Simulation summary

| Crystal | Symmetry | Case | Theory | Result |
|---|---|---|---|---|
| monoclinic Bi2Sb2SeSTe4 | No. 8 | 2D sheet, 1 monolayer | PBE+D3(BJ) | effective mass of electrons 0.11 m₀ |
| (0001)-oriented hexagonal Sr3CrN3 surface | No. 176 | thickness t = 10.5 Å | MACE-MPA-0 (machine-learned potential) | γ_surf 0.54 J m-2 |